DFT results

Formula & System & Theory & Remark & Smallest-magnitude principal value of the ¹¹⁹Sn hyperfine tensor [MHz] & ¹¹⁹Sn hyperfine A-tensor eigenvalue with the second-largest absolute value [MHz] & Largest-magnitude ¹¹⁹Sn A-tensor principal component [MHz] \\
\hline
tetragonal rutile SnO2 & V_Sn center, charge -3, spin 1/2, about C1 symmetry, nucleus: Sn with 6 O at 1.94 to 2.10 Å, 4.74 Å from the atom with the most spin & HSE06 & the isotropic part lacks core polarization & 10.4 & 13.5 & 13.7 \\